Calculated properties

beta-Si3N4 (P6_3/m, No. 176), pair made of a Ge-on-Si substitution and a C-on-Si substitution, most stable configuration of each charge state | HSE06 (remark: the supercell may bias an open shell's anisotropy; not checked against measurements) | E_f(strained) − E_f(unstrained) for q = -1 at EF = E_VBM, hydrostatic ΔV/V0 = +1.5% -4 meV | E_form(ε_biax = -2%) − E_form(ε_biax = 0), (001) plane, q = -1, EF = EV -331 meV | formation enthalpy change of the defect in charge state -1 with uniaxial loading along [100] to -1% strain, preferred orientation, Fermi energy at the valence-band edge -81 meV | formation enthalpy change of the defect in charge state -1 with uniaxial loading along [100] to +1% strain, preferred orientation, Fermi energy at the valence-band edge 15 meV